Computed values

crystal	space group	method	result
Bi4O4ICl3	P4mm	r²SCAN shifted to the HSE06 gap+SOC	n$_{⊥c}$ (λ = 589 nm) 2.79; refractive index n$_{c}$ at 589 nm 2.52
C14H17IO3	P-1	r²SCAN+rVV10 shifted to the HSE06 gap	589 nm refractive index along an indicatrix axis inclined at 39° to b 1.72; index of refraction at 589 nm along a principal axis tilted 40° from a 1.75; refractive index (589 nm, 17° from c) 1.81
trigonal Sr$_{3}$P$_{2}$O$_{2}$S$_{6}$	P$\bar{3}$m1	r²SCAN shifted to the HSE06 gap	n$_{⊥c}$ (λ = 589 nm) 2.15; refractive index n$_{c}$ at 589 nm 2.01
rhombohedral KLi$_{6}$RuO$_{6}$	R$\bar{3}$m	r²SCAN shifted to the HSE06 gap	n$_{⊥c}$ (λ = 589 nm) 2.10; refractive index n$_{c}$ at 589 nm 2.05